Computed values

The (11-20) surface of InAlO3 [R3c] (slab thickness = 10.3 Å) was studied in HSE06 hybrid DFT, where its average nearest-neighbor distance equals 1.901 Å, its film thickness (nucleus to nucleus) equals 9.505 Å and its separation of the closest pair of atoms equals 1.790 Å.
Within DFT (PBEsol), the (101) surface of Ba3Ti2O6 [I4/mmm] (slab thickness = 11.7 Å) is found to have an average DOS within approximately ±0.2 eV of the Fermi level of 0.473 states/eV per atom.
The (100) surface of Pb4Se3Te [P21/m] (10.1 Å film) was studied in vdW-DF3-opt2 (remark: doubtful: the cells may differ in a second way, such as a distortion that only some of them made, so their differences needn't come from the stated change), where its E_vac − E_VBM equals 4.78 eV.
Within r2SCAN meta-GGA, a neutral Ta antisite on the Ti site (Ta_Ti) in TiTaMo4 [Cmmm] (36-atom cell, μ_i = μ_i(pure element)) is found to have a formation energy E_f of -0.04 eV.
Within HSE06 hybrid DFT, the (100) surface of MgCd2O3 [Cmc21] (5.3 Å film) is found to have an E_vac − E_VBM of 6.22 eV.
An ultrathin sheet of HfZrTaSe6 [R3] (thickness 1 layer) was studied in PET-OMat-S (machine-learned potential) (remark: doubtful: it includes the strain energy of another functional's geometry), where its formation energy equals -1.14 eV per atom.
An In-on-Sn substitution (In_Sn) in Ti3Sn [Pm-3m] (1 out of 8) was studied in MACE-MPA-0 (machine-learned potential), where its substitution energy E_sub equals 0.66 eV.
The (001) surface of V2Al3 [P4132] (slab thickness = 11.6 Å) was studied in DFT-LDA, where its average DOS within approximately ±0.2 eV of the Fermi level equals 0.869 states/eV per atom.
Within SevenNet-l3i5 (machine-learned potential), Cd3Zn4Te7 [R3m] is found to have an elastic tensor component C44 of 13.46 GPa and a Poisson's ratio (Hill) of 0.323.
chromium sulfide chloride [P3m1] was studied in evGW0@r2SCAN, where its calculated electronic band gap equals 3.21 eV.
Within HISS, As substituting for S (site 1 of 4) in W3SnS4Se4 [Pm] (1 in 8) is found to have an average DOS within approximately ±0.4 eV of the Fermi level of 0.247 states/eV per atom.
Within HSE06 hybrid DFT, La4PS3 [I4/mmm] is found to have a volume of 25.7 A^3/atom.
A F-on-B substitution (F_B) in B27-titanium monoboride (1 out of 16) was studied in HSE06 hybrid DFT, where its substitution energy E_sub equals 0.07 eV.
Fr4RbBr5 [Immm] was studied in r2SCAN+rVV10, where its formation energy equals -2.10 eV per atom.
Within r2SCAN+rVV10, a Sn-on-Ga substitution (Sn_Ga) in MnGaGe [P4/nmm] (1 out of 8) (remark: doubtful: it includes the strain energy of another functional's geometry) is found to have a substitution energy E_sub of 0.64 eV.
Within r2SCAN meta-GGA, a (0001) surface slab of Pt2In3 (thickness: approx. 11 Å) (remark: doubtful) is found to have a work function of 4.17 eV.
Within HSE06 hybrid DFT, the (100) surface of LaRhNP [P4/nmm] (slab thickness = 7.8 Å) is found to have a work function of 3.01 eV.
Within rVV10, a neutral Se vacancy defect (Vac_Se) (6-fold site) in KCu3Se2 [C2/m] (36-atom cell, μ_i = μ_i(pure element)) (remark: doubtful: it includes the strain energy of another functional's geometry) is found to have a formation energy E_f of 1.87 eV.
Within SevenNet-l3i5 (machine-learned potential), the (001) surface of Zr6Zn5In [Immm] (slab thickness = 6.5 Å) is found to have a surface energy γ of 1.19 J m-2.
Within HSE06 hybrid DFT, the (001) surface of Ruddlesden-Popper Rb3Cd2Cl7 (slab thickness = 13.1 Å) is found to have a calculated direct gap E_g,dir of 4.454 eV.
Cd4ZnHgSe5Te [Cm] was studied in HSE06 hybrid DFT, where its volume equals 29.1 A^3/atom.
Within HSE06 hybrid DFT, a (101) surface slab of Ti4SiBi2 (thickness ≈ 9 Å, indices referred to the ordered cell, Zr substituted for the outermost Ti) is found to have an average DOS within approximately ±0.2 eV of the Fermi level of 0.640 states/eV per atom.
Within SOGGA, a neutral Bi vacancy defect (Vac_Bi) (site 3 of 4) in CdGa4Bi4S [Cm] (30-atom cell, μ_i = μ_i(pure element)) (remark: doubtful: it includes the strain energy of another functional's geometry) is found to have a formation energy E_f of 1.73 eV.
A neutral H interstitial defect (H_i) in Pd4GeSe8 [R-3m] (26-atom cell, μ_i = μ_i(pure element)) was studied in r2SCAN meta-GGA, where its formation energy E_f equals 0.36 eV.